DFT results

Within r2SCAN, hafnium zirconium manganese germanide (HfZrMn3Ge4) in Fmm2 is found to have a magnetic moment of 0.64 μB per atom. SnZr2SSe5 in Cm was studied in PET-MAD-S 1.6+D3(BJ) (machine-learned potential), where its E_form equals -1.20 eV per atom. Within PBEsol, sodium manganese chloride (Na3MnCl5) in I4/mcm is found to have a hole effective mass mh* harmonically averaged over directions of 2.490 m_0 and a highest spin moment of any atom of 4.203 μB. Within PBEsol, iron rhodium telluride (FeRh2Te4) in P-1 is found to have a V/N of 20.6 Å³ per atom. WSSe in Cm was studied in rev-vdW-DF2, where its V/N equals 19.3 Å³ per atom. Within rev-vdW-DF2, GeSc4Se7 in P-3m1 is found to have an E_form of -1.44 eV per atom. Pb2CaNBi in P4/mmm was studied in PET-OMat-S (machine-learned potential), where its modulus of rigidity (Hill average) equals 18.38 GPa, its E_Hill equals 49.31 GPa, its C11 equals 70.14 GPa, its C12 equals 40.15 GPa, its C13 equals 37.17 GPa and its C33 equals 101.0 GPa. Cr2AuSe4 in Fd-3m (spins parallel) was studied in HSE06, where its highest spin moment of any atom equals 2.951 μB.